Simulation summary

According to DD-RSH-CAM, a Br substitutional on N in Al7BN8 (#8) (ordered alloy, substitution at a 2a site surrounded by 1 boron and 3 aluminum atoms, on average 1.83 Å away) (remark: this charge state isn't settled) has a minimum Br–Al interatomic distance in charge state +2 of 2.31 Å, a distance of the Br atom from the lattice site, charge +2 of 0.15 Å, a minimum Br–Al interatomic distance in charge state 0 of 2.31 Å, a distance of the Br atom from the lattice site, charge 0 of 0.06 Å, a minimum Br–B interatomic distance in charge state -2 of 1.88 Å and a distance of the Br atom from the lattice site, charge -2 of 1.78 Å.